Computed values

Crystal & System & Method & Si–H(leaving group) distance [angstrom] & Absolute value of the imaginary frequency [cm-1] & Si-F distance (forming bond) [angstrom] & Angle between the forming bond and the leaving-group bond [degrees] \\
\hline
first transition state in the aqueous cleavage of the Si-H bond of SiH(SiH3)2-H (a cluster model of silicon) by HF & 2 further explicit waters, etchant at 1 mol/L, associative path; at this point: Si-F forms and 2 H transfers & B3LYP-D4/C-PCM & 1.491 & 82 & 1.795 & 92 \\